Formula & Space group & Theory & Remark & Basal-plane resistivity scaling figure of merit (ρ$_{0λ}$) [10⁻¹⁶ Ω m²] & c-axis resistivity–mean free path product [10⁻¹⁶ Ω m²] \\
\hline
YAlGe & P$\bar{6}$m2, No. 187 & GAM & doubtful: it relaxed to a cell whose proportions differ from the given one's by over 8% & 17.21 & 8.097 \\